Crystal & Symmetry & Theory & Remark & ΔE_mix vs. I-4m2 AuAg2In and I-4m2 AuNi2In [meV/atom] \\
\hline
Au2Ni3AgIn2 & C222 & WC & doubtful: it includes the strain energy of another functional's geometry & 44.57 \\